Task: estimate the r2SCAN meta-GGA result for rhombohedral CeEuN2 (space group R-3m, No. 166).
Answer: Bader partial charge averaged over Ce sites 1.92 e, Bader partial charge averaged over Eu sites 1.50 e and Bader partial charge averaged over N sites -1.71 e

Task: estimate the r²SCAN+rVV10 result for rhombohedral Ga2GeAt6 (space group R3, No. 146).
Answer: Bader partial charge averaged over Ga sites 0.59 e, Bader partial charge averaged over Ge sites 0.60 e and Bader partial charge averaged over At sites -0.30 e

Task: estimate the r²SCAN+U result for Li8Pb2Mn2O11 (space group P1).
Answer: Bader partial charge averaged over Li sites 0.90 e, Bader partial charge averaged over Pb sites 1.64 e, Bader partial charge averaged over Mn sites 1.93 e and Bader partial charge averaged over O sites -1.30 e

Task: estimate the r2SCAN meta-GGA result for monoclinic Pd4AuSn (space group C2/m, No. 12).
Answer: Bader partial charge averaged over Pd sites -0.15 e, Bader partial charge averaged over Au sites -0.26 e and Bader partial charge averaged over Sn sites 0.88 e

Task: estimate the r2SCAN meta-GGA result for monoclinic Sr3Si8P14 (space group P21/c, No. 14).
Answer: Bader partial charge averaged over Sr sites 1.50 e, Bader partial charge averaged over Si sites 1.80 e and Bader partial charge averaged over P sites -1.35 e

Q: What does r2SCAN meta-GGA give for orthorhombic BaRh2Ga5 (space group Immm, No. 71)?
A: The Bader partial charge averaged over Ba sites is 1.23 e, the Bader partial charge averaged over Rh sites is -1.08 e and the Bader partial charge averaged over Ga sites is 0.19 e.

Q: What does r2SCAN meta-GGA give for La3PdGa3 (space group C2/m)?
A: The Bader partial charge averaged over La sites is 1.36 e, the Bader partial charge averaged over Pd sites is -1.14 e and the Bader partial charge averaged over Ga sites is -0.98 e.

Q: What does r2SCAN meta-GGA give for tetragonal Ti2FePt2CuAl2 (space group P-4m2, No. 115)?
A: The Bader partial charge averaged over Ti sites is 1.48 e, the Bader partial charge averaged over Fe sites is -0.51 e, the Bader partial charge averaged over Pt sites is -2.69 e, the Bader partial charge averaged over Cu sites is -0.59 e and the Bader partial charge averaged over Al sites is 1.76 e.